Compound; Case; Method; Remark; Result
one molybdenum atom on free-standing monolayer 1H-WS2 with a vacancy of one tungsten and three of its sulfur neighbours (cut from the upper face); binding site reached from above the sheet; r2SCAN+rVV10; this method missed its lab check; height above the sheet's mid-plane 0.28 Å
one Ta atom on a substrate-free 1H-NbS2 single layer with an isolated S vacancy in the upper atomic plane of S; landing site for approach from below; rev-vdW-DF2; the same calculation in r2SCAN+rVV10 missed its lab check; height above the sheet's mid-plane -2.24 Å
isolated Cu adatom on free-standing 1H-phase monolayer MoS2 with one S vacancy in the top surface, strained biaxially by +4% (tensile); binding site reached from above the sheet; r2SCAN+rVV10; this method missed its lab check; height above the sheet's mid-plane 1.67 Å
Ru/InSe monolayer with one upper-face Se monovacancy (one Ru atom, no substrate); landing site for approach from below; r2SCAN+rVV10; this method missed its lab check; height above the sheet's mid-plane -4.00 Å
single Fe atom on free-standing monolayer 1H-MoTe2 with one Te of the top layer substituted by O; landing site for approach from below; r2SCAN+rVV10; this method missed its lab check; height above the sheet's mid-plane -2.73 Å
1T-TiS2 monolayer, free-standing, with one top-side S point vacancy and one Mo atom; binding site reached from above the sheet; r2SCAN+rVV10; this method missed its lab check; height above the sheet's mid-plane 1.81 Å
one Mg atom on free-standing monolayer 1H-TaS2 with O in place of one S of the upper face; at the transition state for passing through; rev-vdW-DF2; -; "height above the sheet's mid-plane 2.02 Å; Bader charge of Mg 1.67 e; Hirshfeld moment of Mg 0.00 μB; net spin moment 0 μB; shortest Mg-O distance 1.88 Å; shortest Mg-S distance 2.37 Å"
single Pb atom on a freestanding h-BN sheet, one layer thick, with one N atom removed; activated state for permeation through the membrane; r2SCAN+rVV10; -; "height above the sheet's mid-plane 0.26 Å; Bader charge of Pb 0.47 e; Hirshfeld moment of Pb 0.22 μB; net spin moment 1 μB; shortest Pb-B distance 2.10 Å; shortest Pb-N distance 2.12 Å"
one Sc atom on free-standing monolayer h-BN with a 21.8° tilt boundary of pentagons and heptagons, with B-B bonds; where it lands from above; r2SCAN+rVV10; this method missed its lab check; height above the sheet's mid-plane 2.01 Å
one Zr atom on free-standing monolayer 1T-SnS2 with one S vacancy in the upper face; where it lands from below; r2SCAN+rVV10; this method missed its lab check; height above the sheet's mid-plane -2.37 Å
Pt/InSe monolayer with one upper-face Se monovacancy (one Pt atom, no substrate); activated state for permeation through the membrane; r2SCAN+rVV10; -; "height above the sheet's mid-plane -1.36 Å; Bader charge of Pt -0.51 e; Hirshfeld moment of Pt 0.00 μB; net spin moment 0 μB; shortest Pt-Se distance 2.55 Å; shortest Pt-In distance 2.58 Å"
single In atom on free-standing monolayer 1H-MoSe2 with one Se of the top layer substituted by O; landing site for approach from below; r2SCAN+rVV10; this method missed its lab check; height above the sheet's mid-plane -3.89 Å